DFT results

lutetium arsenate (LuAsO4) [I4_1/amd, tetragonal], temperature: 300 | Boltzmann equation in PBEsol | average lattice thermal conductivity at room temperature from the Boltzmann transport equation (PBEsol): 9.51 W m⁻¹ K⁻¹ | lowest directional κ_L at room temperature from the PBEsol phonon Boltzmann transport equation: 8.70 W m⁻¹ K⁻¹ | max/min anisotropy ratio of κ_lat at room temperature from Boltzmann transport calculations using the PBEsol functional: 1.28 | mean relative phonon linewidth at room temperature (BTE, PBEsol): 1.56 % | fraction of lattice thermal conductivity due to wave-like tunneling at room temperature from the Boltzmann transport equation with PBEsol: 3.15 %
Y2ZrO5 (001) surface [Pnma, orthorhombic] | r2SCAN | surface energy γ: 1.12 J/m2
GaS [R-3m], start: r²SCAN, carriers: holes | G0W0 from r2SCAN, with spin-orbit coupling where it matters, averaged at 300 K, over all directions | ⟨m_h*⟩ (G₀W₀): 0.52 mₑ
γ-dicalcium silicate | Boltzmann equation in r2SCAN | proportion of κ_L due to wave-like phonon tunnelling at room temperature (Boltzmann equation, r2SCAN): 5.75 % | max/min LTC anisotropy at room temperature (DFT-r2SCAN + BTE): 1.70 | lowest directional κ_L at room temperature (r2SCAN, phonon BTE): 5.24 W m⁻¹ K⁻¹ | mean ratio of phonon line width to phonon frequency at room temperature (DFT-BTE, r2SCAN): 1.45 % | average lattice thermal conductivity at room temperature (r2SCAN): 7.43 W m⁻¹ K⁻¹
NiHf2N2 [I4/mmm, tetragonal] | the bands' velocities (r2SCAN, with PBEsol's spin-orbit correction) | unscreened plasma frequency (r2SCAN, spin-orbit corrected where applicable): 4.93 eV
aluminum arsenide (AlAs) [Cmcm, orthorhombic] | r2SCAN | computed band gap E_g: 0.00 eV [experiment: AlAs (F-43m): band gap = 2.17 eV (indirect, approximate)]
CaCu2O4 [I4_1/a, tetragonal] | Boltzmann equation in r2SCAN | proportion of κ_L due to wave-like phonon tunnelling at room temperature (Boltzmann equation, r2SCAN): 1.96 % | max/min LTC anisotropy at room temperature (DFT-r2SCAN + BTE): 1.33 | lowest directional κ_L at room temperature (r2SCAN, phonon BTE): 15.01 W m⁻¹ K⁻¹ | mean ratio of phonon line width to phonon frequency at room temperature (DFT-BTE, r2SCAN): 0.96 % | average lattice thermal conductivity at room temperature (r2SCAN): 16.7 W m⁻¹ K⁻¹
WCo3 (11-21) surface [P-6m2, hexagonal] | r2SCAN | surface energy γ: 2.19 J/m2
LiMg6Ga [Amm2, orthorhombic] | r2SCAN | net spin moment: 0.00 μ_B/atom
Ba2YFeO5 [P21/c] | r2SCAN+U | volume: 16.7 A^3/atom
ordered In0.125Ga0.875Bi [F-43m, cubic] | r2SCAN+rVV10 (remark: without scattering by electrons; metallic, and in good metals electrons carry most of the heat; the lattice part leaves out scattering by electrons, so may be too high) | aa component of the lattice thermal conductivity tensor at room temperature (BTE with r2SCAN force constants): 9.63 W m⁻¹ K⁻¹ | r2SCAN lattice thermal conductivity κ_L in the b direction at room temperature from the phonon Boltzmann equation: 9.63 W m⁻¹ K⁻¹ | phonon thermal conductivity along the c axis at room temperature from r2SCAN Boltzmann transport calculations: 9.63 W m⁻¹ K⁻¹ | κ_L (avg., isotopically pure, 300 K, r2SCAN-BTE): 9.67 W m⁻¹ K⁻¹ | lattice thermal conductivity along the most conductive direction at room temperature (BTE, r2SCAN): 9.63 W m⁻¹ K⁻¹
gallium(III) telluride (Ga2Te3) [Cc, monoclinic] | r2SCAN | lattice thermal conductivity along the most conductive direction at room temperature (BTE, r2SCAN): 3.83 W m⁻¹ K⁻¹
hexagonal barium titanium sulfide [P6_3/mmc, hexagonal] | r2SCAN+rVV10 | formation energy per atom: -1.97 eV/atom
Ba3Lu2O6 [P4_2/ncm, tetragonal], temperature: 300 | Boltzmann equation in r2SCAN | mean ratio of phonon line width to phonon frequency at room temperature (DFT-BTE, r2SCAN): 11.57 %
NaMgVO4 [Pnma, orthorhombic] | r2SCAN+U | electronic dielectric constant: 3.27 | lowest zone-centre optical mode frequency: 57 cm⁻¹ | wavenumber of the highest vibrational mode at the Brillouin zone center with TO–LO splitting: 976 cm⁻¹ | lowest polar phonon frequency: 57 cm⁻¹ | static birefringence: 1.646
HfZr3O8 [P1] | r2SCAN | net spin moment: 0.00 μ_B/atom
Pm6CdIn5 [Immm] | r2SCAN | G: 26 GPa | modulus of elasticity: 67 GPa
Li8CaCd4 [I4/mmm, tetragonal] | r2SCAN | formation energy per atom: -0.19 eV/atom
WCrB2 [Amm2, orthorhombic] | r2SCAN | volume: 9.5 A^3/atom
Cu2CdGeTeS3 [Cm, monoclinic] | HSE06 | formation energy per atom: -0.45 eV/atom
YScSe3 (011) surface [Cmcm, orthorhombic] | r2SCAN+rVV10 | surface energy γ: 0.67 J/m2
praseodymium oxytelluride (Pr2O2Te) [I4/mmm, tetragonal], gap: HSE06, wavelength: 589, thickness: 500 | r2SCAN with independent particles and HSE06's gap, at 589 nm (remark: 4f levels left out) | n at 589 nm (for ħω < direct E_g): 2.65 | birefringence at 589 nm (if below the direct band gap): 0.269
CsAgGeF6 [P312, trigonal] | r2SCAN+rVV10 | computed band gap E_g: 3.47 eV
CuIn5Te8 [P-42m, tetragonal] | r2SCAN+rVV10 | volume: 34.1 A^3/atom